Crystal & System & Functional & Remark & Electric quadrupole coupling constant C_Q of the O-17 nucleus [MHz] & Quadrupole asymmetry parameter η \\
\hline
amorphous InGaZnO4 & O atom (bonded to 1 In, 1 Ga and 1 Zn; 3.03 Å from the defect) at an O vacancy holding one H (charge -1; as H on metal; the missing O was bonded to 2 In, 1 Ga and 1 Zn; nearest metals In at 2.1 Å, Ga at 2.1 Å, Zn at 2.2 Å, In at 2.3 Å and Zn at 3.3 Å) & r2SCAN & such values missed their lab check; a learned potential made the glass; it may ionize in a larger cell; metals trap two of the electrons, and in HSE06 such forms are almost never as stable as charge +1 & 4.47 & 0.33 \\